Simulation summary

With r2SCAN+rVV10 with HSE06 band edges, we obtain for the CdAs₂O₆(101̄0)/Rb₂PbCl₆(100) interface a valence band offset of CdAs₂O₆ with respect to Rb₂PbCl₆ of -3.02 eV and a conduction band offset of CdAs₂O₆ with respect to Rb₂PbCl₆ of -1.07 eV.

Calculations on the PbTi₃O₇(001)/Bi₂GeTe₄(0001) interface with r2SCAN+rVV10 with HSE06 band edges yield a valence band offset of PbTi₃O₇ with respect to Bi₂GeTe₄ of -1.78 eV and a conduction band offset of PbTi₃O₇ with respect to Bi₂GeTe₄ of 1.16 eV.

With r2SCAN+rVV10 with HSE06 band edges, we obtain for the AgInS₂(110)/SnO₂(100) interface a valence band offset of AgInS₂ with respect to SnO₂ of 2.52 eV and a conduction band offset of AgInS₂ with respect to SnO₂ of 1.12 eV.

With r2SCAN+rVV10 with HSE06 band edges, we obtain for the RbErO₂(101̄1)/GaAs(110) interface (remark: 4f levels left out) a valence band offset of RbErO₂ with respect to GaAs of -1.97 eV and a conduction band offset of RbErO₂ with respect to GaAs of 1.81 eV.

Calculations on P63mc CdS(10-10) on Fm-3m SnF3(100) with r2SCAN+rVV10 with HSE06 band edges yield a valence band offset of CdS with respect to SnF₃ of 1.03 eV and a conduction band offset of CdS with respect to SnF₃ of -0.748 eV.

With r2SCAN+rVV10 with HSE06 band edges, we obtain for the c-BN(110)/SrS(100) interface a valence band offset of BN with respect to SrS of -2.62 eV and a conduction band offset of BN with respect to SrS of -0.249 eV.

Calculations on the Mg₂Si(110)/CuGaS₂(110) interface, fit 2 with r2SCAN+rVV10 with HSE06 band edges yield a valence band offset of Mg₂Si with respect to CuGaS₂ of 0.694 eV and a conduction band offset of Mg₂Si with respect to CuGaS₂ of -0.952 eV.

Calculations on the AgCl(100)/MoSe₂(0001) interface with r2SCAN+rVV10 with HSE06 band edges yield a valence band offset of AgCl with respect to MoSe₂ of -0.404 eV and a conduction band offset of AgCl with respect to MoSe₂ of 0.554 eV.

Calculations on the NdScO₃(100)/GaAs(110) interface with r2SCAN+rVV10 with HSE06 band edges (remark: 4f levels left out) yield a valence band offset of NdScO₃ with respect to GaAs of -3.08 eV and a conduction band offset of NdScO₃ with respect to GaAs of 1.74 eV.

With r2SCAN+rVV10 with HSE06 band edges, we obtain for the BaS(100)/tetragonal GeO₂(100) interface a valence band offset of BaS with respect to GeO₂ of 3.64 eV and a conduction band offset of BaS with respect to GeO₂ of 2.96 eV.

Calculations on I4/mmm Sr4As2O(101) on P-3m1 Ge2Sb2Te5(0001) with r2SCAN+rVV10 with HSE06 band edges yield a valence band offset of Sr₄As₂O with respect to Ge₂Sb₂Te₅ of -0.112 eV and a conduction band offset of Sr₄As₂O with respect to Ge₂Sb₂Te₅ of 1.30 eV.

Calculations on the AlP(100)/ZnAl₂Se₄(100) interface with r2SCAN+rVV10 with HSE06 band edges yield a valence band offset of AlP with respect to ZnAl₂Se₄ of 0.0442 eV and a conduction band offset of AlP with respect to ZnAl₂Se₄ of -0.919 eV.